Calculated properties

transition-state theory on rev-vdW-DF2//r2SCAN+rVV10 (no better than guessing on published processes) predicts that the initial uptake of MoCl5 after the inhibitor aniline (100 Pa; a layer with a one-molecule gap in each cell wherever it stays) on bare Mo(110) versus dried amorphous SiO2, with strained, exposed Si and 1.4 free OH per nm² (precursor at 10 Pa) (remark: this method missed its lab check on sticking probabilities; first steps on ideal surfaces, not a film's selectivity; one patch of a glass that a learned potential made; the slab has a lower form; this approach missed its lab check on selectivity; uptake on Mo(110) may be too high; uptake on dried SiO2 is rough) has a log10 of the uptake rate on Mo(110) over that on dried SiO2 (250 °C) of 0.0 and a log10 of the uptake rate on Mo(110) over that on dried SiO2 (400 °C) of 0.0.